DFT results

r²SCAN gives C2O6Ti in R-3, No. 148 a total magnetic moment per atom of 0.00 μ_B/atom. r²SCAN gives the (0001) surface of Zr8ON10 in R-3m a γ_surf of 0.97 J/m². DD-r2SCANH with spin-orbit coupling predicts that LaAgAlTaO6 in P4/nmm has a bandgap difference (lowest direct − fundamental, DD-r2SCANH) of 0.12 eV. r²SCAN gives In4O9Y2 in P6_3cm, No. 185 a calculated lowest direct bandgap of 2.16 eV. r2SCAN+rVV10 predicts that CsInSb in C2/m has a formation energy of -0.55 eV atom⁻¹. GGA-PBEsol predicts that AlBeCo2 in Fm-3m, No. 225 has a shear modulus μ of 120 GPa and a Young's modulus (Y) of 300 GPa. r2SCAN+rVV10 predicts that the (001) Se2Te4W3 surface in C2/c, No. 15 has an ionization potential of 4.97 eV. HSE06+D3 gives MoS8W3 in P-6m2, No. 187 a total magnetic moment per atom of 0.00 μ_B/atom.